Calculated properties

[r2SCAN+rVV10 shifted to the HSE06 gap] Hg3H2As2O8 (C2/c): direct absorption edge (α = 1 μm⁻¹) = 3.76 eV, computed absorption onset energy minus bandgap = 0.28 eV, direct absorption edge (α = 10 μm⁻¹) = 3.91 eV, α_direct at λ = 589 nm = 0.00 per μm, η_max of an ideal 0.5 μm thick solar cell (direct transitions only) = 0.4 %
[r2SCAN+rVV10 shifted to the HSE06 gap] EuBr2 (P-3m1): direct absorption edge (α = 1 μm⁻¹) = 3.29 eV, computed absorption onset energy minus bandgap = 0.11 eV, direct absorption edge (α = 10 μm⁻¹) = 3.54 eV, α_direct at λ = 589 nm = 0.00 per μm, η_max of an ideal 0.5 μm thick solar cell (direct transitions only) = 2.2 %
[r2SCAN shifted to the HSE06 gap] Cu2CdB2O6 (P21/c): direct absorption edge (α = 1 μm⁻¹) = 3.64 eV, computed absorption onset energy minus bandgap = 0.01 eV, direct absorption edge (α = 10 μm⁻¹) = 3.69 eV, α_direct at λ = 589 nm = 0.00 per μm, η_max of an ideal 0.5 μm thick solar cell (direct transitions only) = 0.7 %
[r2SCAN+rVV10 shifted to the HSE06 gap] RbNa2SbBr6 (R3): direct absorption edge (α = 1 μm⁻¹) = 4.00 eV, computed absorption onset energy minus bandgap = 0.03 eV, direct absorption edge (α = 10 μm⁻¹) = 4.00 eV, α_direct at λ = 589 nm = 0.00 per μm, η_max of an ideal 0.5 μm thick solar cell (direct transitions only) = 0.0 %
[r2SCAN shifted to the HSE06 gap] GaSi3C3N (Pm): direct absorption edge (α = 1 μm⁻¹) = 4.63 eV, computed absorption onset energy minus bandgap = 1.03 eV, direct absorption edge (α = 10 μm⁻¹) = 5.36 eV, α_direct at λ = 589 nm = 0.00 per μm, η_max of an ideal 0.5 μm thick solar cell (direct transitions only) = 0.0 %
[r2SCAN shifted to the HSE06 gap] YP3O9 (P21/m): direct absorption edge (α = 1 μm⁻¹) = 8.42 eV, computed absorption onset energy minus bandgap = 0.63 eV, direct absorption edge (α = 10 μm⁻¹) = 8.71 eV, α_direct at λ = 589 nm = 0.00 per μm, η_max of an ideal 0.5 μm thick solar cell (direct transitions only) = 0.0 %
[r2SCAN shifted to the HSE06 gap] Er2UO6 (Immm) (remark: 4f levels left out): direct absorption edge (α = 1 μm⁻¹) = 3.78 eV, computed absorption onset energy minus bandgap = 0.75 eV, direct absorption edge (α = 10 μm⁻¹) = 4.03 eV, α_direct at λ = 589 nm = 0.00 per μm, η_max of an ideal 0.5 μm thick solar cell (direct transitions only) = 0.9 %
[r2SCAN shifted to the HSE06 gap] MoO2(TeO3) (Cc): direct absorption edge (α = 1 μm⁻¹) = 3.39 eV, computed absorption onset energy minus bandgap = 0.16 eV, direct absorption edge (α = 10 μm⁻¹) = 3.58 eV, α_direct at λ = 589 nm = 0.00 per μm, η_max of an ideal 0.5 μm thick solar cell (direct transitions only) = 1.8 %
[r2SCAN shifted to the HSE06 gap] Ac3TaO7 (Cmcm): direct absorption edge (α = 1 μm⁻¹) = 5.31 eV, computed absorption onset energy minus bandgap = 0.27 eV, direct absorption edge (α = 10 μm⁻¹) = 5.53 eV, α_direct at λ = 589 nm = 0.00 per μm, η_max of an ideal 0.5 μm thick solar cell (direct transitions only) = 0.0 %
[r2SCAN+rVV10 shifted to the HSE06 gap] C7H14O2Cl2 (P1): direct absorption edge (α = 1 μm⁻¹) = 6.92 eV, computed absorption onset energy minus bandgap = 0.34 eV, direct absorption edge (α = 10 μm⁻¹) = 8.26 eV, α_direct at λ = 589 nm = 0.00 per μm, η_max of an ideal 0.5 μm thick solar cell (direct transitions only) = 0.0 %
[r2SCAN shifted to the HSE06 gap] Tl3Zn2PdF9 (P-3m1): direct absorption edge (α = 1 μm⁻¹) = 3.62 eV, computed absorption onset energy minus bandgap = 0.13 eV, direct absorption edge (α = 10 μm⁻¹) = 3.86 eV, α_direct at λ = 589 nm = 0.00 per μm, η_max of an ideal 0.5 μm thick solar cell (direct transitions only) = 0.8 %
[r2SCAN+rVV10 shifted to the HSE06 gap] C16H14Cl2Cu2N2O2 (P21/c): direct absorption edge (α = 1 μm⁻¹) = 2.80 eV, computed absorption onset energy minus bandgap = 0.00 eV, direct absorption edge (α = 10 μm⁻¹) = 2.97 eV, α_direct at λ = 589 nm = 0.00 per μm, η_max of an ideal 0.5 μm thick solar cell (direct transitions only) = 7.1 %